First-principles data

CrMnOsAl (F-43m) by r2SCAN -> atomic volume 13.6 Å3/atom
monoclinic NO2 (P21/c) by r²SCAN+D4 -> total magnetic moment per atom 0.00 μB/atom
TlPbI3 (thallium lead triiodide) (R-3) by r2SCAN -> density 5.57 g/cc, formation energy with respect to competing phases 22 meV atom⁻¹, cohesive energy 2.48 eV per atom [measured: TlPbI3 (Cmcm): density 6.44 g/cm³ (X-ray density from unit cell)]
CrB-type ZrAl by PBEsol -> total magnetic moment per atom 0.00 μB/atom
NiMnO2 (R-3m), transition: Néel by r²SCAN+U fit to orders -> T_N^MF (total-energy mapping) 381 K, paramagnetic Curie temperature θp by total-energy mapping of magnetic orders -360 K, magnon band width W_mag (fit to spin configurations) 92 meV, magnon velocity from energy mapping 19.1 km/s
MnCrS2 (C2/m) by r²SCAN+rVV10 -> density 4.23 g/cc, formation energy with respect to competing phases 46 meV atom⁻¹, cohesive energy 4.31 eV per atom
K2ZnMnF6 (P4/mmm) by r²SCAN+U -> formation energy from the elements -2.94 eV per atom
BaZr(BO3)2 (R-3) by r2SCAN -> calculated Eg 4.88 eV